Simulation summary

At the DFT-PBEsol level, Mn6MoPt3W2 (space group #12) shows an energy of mixing from MoMn2Pt and WMn2Pt in the P4/mmm structure of 0.004 meV/atom, a Poisson's ratio (Hill average) of 0.270, a longitudinal speed of sound in a polycrystal of 5.715 km/s, a transverse speed of sound in a polycrystal of 3.208 km/s and an elastic Debye temperature of 453.2 K. According to SOGGA11, Mn6Mo2Pt3W (space group #12) (remark: doubtful: it includes the strain energy of another functional's geometry) has an energy of mixing from MoMn2Pt and WMn2Pt in the P4/mmm structure of 0.136 meV/atom.